DFT results

The (11-20) surface of rhombohedral Al1 Co1 La2 O6 (R-3) (t$_{film}$ = 5.4 Å) was studied in EV93 (remark: doubtful), where its ionisation energy equals 4.51 eV.
Within EAM (force field), Ti3Pt5Ag4 (Cm) is found to have a B$_0$ of 150 GPa.